| crystal | case | method | remark | share of the conduction band edge on F [%] | spin splitting of the conduction band edge (minority minus majority) [eV] |
|---|---|---|---|---|---|
| fluorine-doped 2H-MoS₂ (P63/mmc) at a doping level of 3.7×10²⁰ atoms/cm³ (1% S-site substitution) | layered bulk, q = 0 dopants in a periodic supercell, cell fixed at the host r2SCAN+rVV10 lattice, dopant site m, spin-orbit coupling not included | r²SCAN on r²SCAN+rVV10 geometries | not checked against measurements; another form is close in energy, and other methods may prefer it | 1.3 | 0.000 |